| formula | space group | functional | result |
|---|---|---|---|
| MnK2F5 | C2/m, monoclinic | r2SCAN+U | energy of formation -2.98 eV/atom |
| AlNiCoZr | F-43m, cubic | PBE | largest atomic moment 0.80 μB; magnetisation 0.00 T; size of the spin polarisation at Fermi level 0.0 %; lead of parallel spins over the best other order -10 meV per magnetic atom |
| ordered Ac2Te2.5S0.5 | P21/m, monoclinic | HSE06 | calculated least direct gap 1.12 eV |
| CrLiCs2Cl6 | P-3m1, trigonal | r2SCAN+rVV10 | volume 26.1 Å³/atom |